Task: estimate the r²SCAN ΔSCF on r²SCAN+rVV10 geometries result for a C atom (in C5H2F6O2; bonded to H and 2 C) of reacted hexafluoroacetylacetone (enol) (turned into C6H5F6O2 (with CH3 from the slab, on Si)) on amorphous SiO2 with 4.1 Si-CH3 per nm² (coverage 0.69 per nm²) (remark: its lab check passed, but had no case like this; one small patch, and a learned potential made the glass; other products may be lower).
Answer: core-level C 1s binding energy (from the vacuum level of the adsorbate-free surface, calibrated to one measured line) 289.89 eV

Q: What does DFT (r2SCAN) give for an O atom (bonded to 1 In and 2 Ga; 2.91 Å from the defect) at an O vacancy holding one H (charge +1; as H on metal; the missing O was bonded to 3 In; nearest metals In at 2.0 Å, In at 2.2 Å, In at 2.3 Å, Ga at 3.2 Å and Zn at 3.6 Å) in reduced-density amorphous InGaZnO<sub>4</sub> (ρ = 4.75 g cm⁻³) (remark: such values missed their lab check; a learned potential made the glass)?
A: The quadrupole coupling C_Q of ¹⁷O is 6.07 MHz and the field-gradient asymmetry η is 0.05.